DFT results

## ordered Rb0.5Li0.5Cl (Cmcm)
PBE0 results
voltage window width ΔV (vs. Li): 3.91 V